First-principles data

crystal  case  theory  remark  root-mean-square matrix element for electron scattering by dopants, multiplied by the cell volume, at wavevector transfer 0.96 Å⁻¹ and 0.72 eV from the band edge [eV Å³]
InSb (F-43m) with Se replacing 6.25% of the Sb atoms (9.0×10²⁰ cm⁻³)  neutral dopants in a periodic supercell, lattice constants fixed at the undoped r2SCAN+rVV10 values, without SOC  TASK on r2SCAN geometries  not checked against measurements  92